{"formula": "(11-20)-oriented ordered Cd0.5Hg0.5Se surface", "sg": "P3m1", "case": "film 8.7 angstroms in thickness", "xc": "PET-OMAD-S (machine-learned potential)", "E_surf [J/m²]": 0.22}
{"formula": "(0001)-oriented Pt2Si3 surface", "sg": "P6_3/mmc", "case": "film 12.1 angstroms in thickness", "xc": "r²SCAN", "DOS within ~0.2 eV of E_F [states/eV per atom]": 0.284}
{"formula": "(11-20)-oriented InGaPAs surface", "sg": "P3m1", "case": "film 8.1 angstroms in thickness", "xc": "PW91", "calculated band-gap energy [eV]": 1.56}
{"formula": "β-TaNO", "xc": "HSE06@PBE", "calculated band-gap energy [eV]": 3.29, "measured": "band gap = 2.5 eV"}
{"formula": "Sn2Si3Ge5", "sg": "Cm", "xc": "GGA-PBE", "calculated occupied-unoccupied gap [eV]": 0.000}
{"formula": "Zr2Se3S", "sg": "P21", "xc": "GFN1-xTB (tight binding)", "remark": "doubtful", "average electron effective mass [m₀]": 5.27}
{"formula": "IrPtAl3", "sg": "P3m1", "xc": "DFT-LDA", "DOS within ~0.2 eV of E_F [states/eV per atom]": 0.346}
{"formula": "rhombohedral Sb", "sg": "R-3m", "case": "(11-20) surface, 6.5 Å film", "xc": "GGA-PBE", "EA [eV]": 4.50}
{"formula": "WN", "case": "(10-10) film, about 8 Å thick", "xc": "GGA-PBE", "unit-cell parameter a [Å]": 2.916, "cell length b [Å]": 6.454, "⟨d_NN⟩ [Å]": 1.985, "thickness excluding van der Waals radii [Å]": 5.987}
{"formula": "tetragonal zircon BiVO4", "sg": "I41/amd", "case": "(110) surface, 5.2 Å film", "xc": "r²SCAN", "ionization potential [eV]": 8.03}
{"formula": "Hf2ZrSnO8", "sg": "Fmm2", "case": "neutral Zr on the Hf site, cell size N_atoms = 24", "xc": "r²SCAN", "calculated widest gap in the density of states around E_F [eV]": 4.408, "calculated occupied-unoccupied gap [eV]": 4.408}
{"formula": "Al5BN4P2", "sg": "P3m1", "case": "neutral Al vacancy defect (site 3 of 5), vs. pure elements, 36 atoms/cell", "xc": "GGA-PBE", "remark": "doubtful: it includes the strain energy of another functional's geometry", "formation energy [eV]": 1.35}